{"compound": "ZnSnAs₂", "space_group": "P4̄m2, No. 115", "system": "gold substituting for zinc (AuZn), 1 in 8", "method": "r2SCAN+SOC", "remark": "doubtful: it includes the strain energy of another functional's geometry", "substitution energy [eV]": 1.30}
{"compound": "WSeTe", "system": "arsenic substituting for selenium (AsSe) in a sheet, 1 in 12", "method": "DFT-PBEsol", "substitution energy [eV]": 1.72}
{"compound": "ordered Sn₀.₅Ge₀.₅S₀.₅Se₁.₅", "space_group": "P3m1, No. 156", "system": "bismuth substituting for tin (BiSn), under -1.6% of biaxial strain in the (0001) plane, 1 in 4", "method": "PBE+D3(BJ)", "substitution energy [eV]": 1.24}
{"compound": "TiPb₂S₆", "space_group": "P3̄m1, No. 164", "system": "gallium substituting for lead (GaPb), 1 in 8", "method": "DFT (LDA)", "remark": "doubtful: it includes the strain energy of another functional's geometry", "substitution energy [eV]": -0.95}